compound & system & theory & remark & result \\
\hline
oxygen vacancy with incorporated fluorine near the interface between amorphous La$_{2}$O$_{3}$ and the amorphous SiO$_{2}$ beneath it & d$_{int}$ = 1.8 Å (in a-La$_{2}$O$_{3}$, from interface #1) & HSE06 & one site in one model; includes a wider rearrangement of the stack; involves a charge at which the stack's own anions bond to each other; an unsure charge correction; this method missed its lab check & +3/+1 CTL referenced to the VBM of amorphous La$_{2}$O$_{3}$ 1.44 eV \\
V_O defect in the interface region of a-La$_{2}$O$_{3}$ on a-HfO$_{2}$ & 3.5 Å from interface 1 in a-La$_{2}$O$_{3}$, coordinated by 4 La & HSE06 & one site in one model; the glass itself may hold the carrier; a lower electronic state wasn't relaxed; includes a wider rearrangement of the stack; not converged with the cell's size; this method missed its lab check & 0/-2 CTL referenced to the VBM of amorphous La$_{2}$O$_{3}$ 4.46 eV; E$_{c}$ − E(0/-2), amorphous La$_{2}$O$_{3}$ 0.27 eV; 0/-2 CTL referenced to the VBM of amorphous HfO$_{2}$ 5.16 eV; E$_{c}$ − E(0/-2), amorphous HfO$_{2}$ 0.40 eV \\